Crystal  Space group  Case  Functional  Remark  Debye characteristic temperature from elastic data [K]  experimental value
orthorhombic AgCuS (silver copper sulfide)  Cmcm  -  PBEsol+D3  doubtful: it relaxed to a cell whose proportions differ from the given one's by over 8%  226.4  -
InGaAlP3  Imm2  on the lattice of InGaAlAs3  DFT-PBE  -  370.9  -
hexagonal WN (tungsten mononitride)  P6<sub>3</sub>mc  -  DFT-PBE  -  334.7  -
bcc iron  Im-3m  -  DFT-PBEsol  -  519.7  Debye temperature = 453 K (calorimetric, fit to whole heat capacity curve)